Simulation summary

formula  system  method  remark  transition-state energy (relative to the separated reactants) [eV]  shift of the transition-state energy by the inhibitor (inhibited less uninhibited surface, each at its best site) [eV]
clean (0001) surface of ruthenium  reaction HfCl4 → HfCl3* + Cl* at a full inhibitor layer of butyltrihydroxysilane (bound by Si(nBu)(OH)3 → SiC4H11O3* + ½ H2; 5.1 per nm²), less one molecule per cell,, 1.57 nm² surface unit cell  optB88-vdW//r²SCAN+rVV10  not checked against measurements; the reference layer relaxed to a lower form; the top may be a constrained point on the way into the layer  0.34  2.59